| crystal | system | method | remark | stable charge with the Fermi level at the VBM of Al0.25Ga0.75N [e] | stable charge with the Fermi level at the CBM of Al0.25Ga0.75N [e] |
|---|---|---|---|---|---|
| nitrogen dangling bond with two Si neighbours and one Al neighbour plus an added F atom, near the interface of Si₃N₄ grown on the polar faces of Al₀.₂₅Ga₀.₇₅N | amorphous Si₃N₄ on Al₀.₂₅Ga₀.₇₅N(0001) (metal polarity), interface 1, 1.1 Å into the Si₃N₄ | HISS | one site in one model; shallow levels aren't counted; a lower structure may be missing; the passivant doesn't stay bonded at the defect; the defect moves or rebonds away from this site; a nearby site is lower; a lower state of another sort isn't counted | 0.00 | -2 |
| substitutional Se on the site of a threefold N with three Ga neighbours, near an interface of SiO₂ on polar Al₀.₂₅Ga₀.₇₅N | interface 2 (SiO₂ on N-polar Al₀.₂₅Ga₀.₇₅N(0001̄)), 1.1 Å into the Al₀.₂₅Ga₀.₇₅N | HSE06 hybrid DFT | one site in one model; shallow levels aren't counted; the defect moves or rebonds away from this site | 2 | 0.00 |